Simulation summary

compound	space group	system	theory	remark	result
amorphous SiO2	-	reaction Si-O + H2O → Si-OH + H-O of one molecule with one Si-O bond, at one 1.63 Å bond picked for a low transition state, with the attacked Si bonded to 4 O, and the leaving O to 2 Si at an angle of 117° to the bond	PBE0-D3(BJ) on r²SCAN+rVV10 geometries	the same calculation in r2SCAN+rVV10 missed its lab check on reaction energies; a learned potential made the glass; the attacked bond doesn't fully break	reaction energy relative to the gas-phase molecule and the pristine glass (negative = exothermic) -0.11 eV
rhombohedral indium gallium zinc oxide (ZnInGaO4)	R3m	Sr replacing In	DD-RSH-CAM	a lower state may be missing; the host's gap may be too wide; this method missed its lab check	acceptor level (1−/0) above Ev 1.67 eV; acceptor level (1−/0) below Ec 2.80 eV